Calculated properties

| Formula | System | Functional | Remark | E_f + E_m (lowest formation energy, long-range migration barrier), q = +1 [eV] |
|---|---|---|---|---|
| interstitial H in amorphous In-Ga oxide (In:Ga = 2:1) | 180-atom sample no. 2, Fermi level at the conduction band minimum, against ½H2 | HISS | a learned potential made the glass; the activation energy is too high, to judge by measurements | 0.59 |